Crystal & Space group & Case & Functional & Result \\
\hline
barium titanium tin oxide Ba2TiSnO6 & #123 & +0.8% equibiaxial strain in (100) & PET-OMat-S (machine-learned potential) & E_strain 1.543 meV atom⁻¹; mean in-plane normal stress in the tension-positive convention 2.192 GPa \\
mullite-type Bi2Al4O9 & - & -1% equibiaxial strain in (001) & DFT-PBEsol & E_strain 2.015 meV atom⁻¹; mean in-plane normal stress in the tension-positive convention -2.434 GPa \\
K2ClBr & R-3m & +1% biaxial strain in the (0001) plane, other dimensions held & DFT-PBEsol & E_strain 0.581 meV atom⁻¹; mean in-plane normal stress in the tension-positive convention 0.356 GPa \\
Pt-In-Sn compound PtInSn & #216 & +3.6% [001] uniaxial strain & PET-MAD-S 1.6 (machine-learned potential) & E_strain 5.837 meV atom⁻¹; uniaxial tensile stress (negative in compression) 2.378 GPa \\
ordered Zr0.5Ti0.5PtSi2 & #6 & -0.75% equibiaxial strain in (010) & PET-MAD-S 1.6 (machine-learned potential) & E_strain 0.911 meV atom⁻¹; mean in-plane normal stress in the tension-positive convention -1.240 GPa \\
Ce2MnN2Cl2 & #139 & ε = +3% along [001], all other strain components zero & MACE-MPA-0 (machine-learned potential) & E_strain 0.370 meV atom⁻¹; uniaxial tensile stress (negative in compression) -0.424 GPa \\
titanium aluminum nitride Ti4AlN3 & #194 & ε = +3% along [0001], all other strain components zero & PET-MAD-S 1.6+D3(BJ) (machine-learned potential) & E_strain 10.86 meV atom⁻¹; uniaxial tensile stress (negative in compression) 10.12 GPa \\
Cd3Mg3S5Te & #156 & sheared by +6.75% between the [0001] and [1-100] axes & DFT-PBEsol & E_strain 4.816 meV atom⁻¹; shear stress 0.902 GPa \\
TiMoN2 & P-6m2 & -0.5% biaxial strain in the (0001) plane & PET-MAD-S 1.6 (machine-learned potential) & E_strain 0.319 meV atom⁻¹; mean in-plane normal stress in the tension-positive convention -0.998 GPa \\
ordered Mg0.5Zn0.5Se & #8 & +2.4% [001] uniaxial strain & PET-OMat-S (machine-learned potential) & E_strain 2.515 meV atom⁻¹; uniaxial tensile stress (negative in compression) 1.345 GPa \\
TaNb4P5 & P-6m2 & +2% biaxial strain in the (0001) plane, other dimensions held & DFT-PBEsol & E_strain 14.29 meV atom⁻¹; mean in-plane normal stress in the tension-positive convention 7.273 GPa \\
lithium silver chloride LiAg3Cl4 & #215 & -3% equibiaxial strain in (001) & DFT-r2SCAN & E_strain 1.322 meV atom⁻¹; mean in-plane normal stress in the tension-positive convention -0.257 GPa \\
Na6Cl5I & #65 & under biaxial strain of +1.5% in the (001) plane, other dimensions fixed & DFT-PBEsol & E_strain 1.157 meV atom⁻¹; mean in-plane normal stress in the tension-positive convention 0.817 GPa \\
ordered WS1.5Se0.5 & - & sheet, uniaxial strain of +0.5% parallel to the shortest primitive vector & MACE-MPA-0 (machine-learned potential) & E_strain 0.290 meV atom⁻¹; uniaxial stress (tension positive) 0.628 N/m \\
lanthanum yttrium oxide La3YO6 & #6 & -1% equibiaxial strain in (001) & SevenNet-0 (machine-learned potential) & E_strain 0.715 meV atom⁻¹; mean in-plane normal stress in the tension-positive convention -0.724 GPa \\
Co-Ni-Cu-Al compound CoNiCuAl3 & #6 & under biaxial strain of -2.25% in the (010) plane, other dimensions fixed & MACE-MPA-0 (machine-learned potential) & E_strain 14.51 meV atom⁻¹; mean in-plane normal stress in the tension-positive convention -9.019 GPa \\
Fe-Co-Ni compound FeCoNi & #156 & -1.5% [0001] uniaxial strain & MEAM (force field) & E_strain 2.145 meV atom⁻¹; uniaxial tensile stress (negative in compression) -4.016 GPa \\
ZrGe2SiO8 & #5 & -1.5% equibiaxial strain in (001) & rigid-ion Morse (force field) & E_strain 0.292 meV atom⁻¹; mean in-plane normal stress in the tension-positive convention -0.142 GPa \\
cubic Cs3AlF6 & #225 & ε = +2% along [111], all other strain components zero & DFT-PBE & E_strain 0.309 meV atom⁻¹; uniaxial tensile stress (negative in compression) 0.576 GPa \\
T1-phase NaNbO3 & - & under biaxial strain of -4.5% in the (001) plane, other dimensions fixed & SevenNet-0 (machine-learned potential) & E_strain 45.64 meV atom⁻¹; mean in-plane normal stress in the tension-positive convention -14.32 GPa \\
calcium magnesium iron hydride CaMgFeH6 & #216 & +1.5% equibiaxial strain in (110) & DFT-r2SCAN & E_strain 1.480 meV atom⁻¹; mean in-plane normal stress in the tension-positive convention 2.098 GPa \\
ZrCoBi & F-43m & +1.5% uniaxial strain along [110] & DFT-r2SCAN & E_strain 2.156 meV atom⁻¹; uniaxial tensile stress (negative in compression) 2.396 GPa \\
barium titanium oxide BaTiO3 & #38 & +3% equibiaxial strain in (001) & DFT (LDA) & E_strain 24.30 meV atom⁻¹; mean in-plane normal stress in the tension-positive convention 10.02 GPa \\
ordered W0.75Mo0.25O3 & #107 & +1.2% equibiaxial strain in (001) & DFT-PBEsol & E_strain 5.400 meV atom⁻¹; mean in-plane normal stress in the tension-positive convention 5.459 GPa \\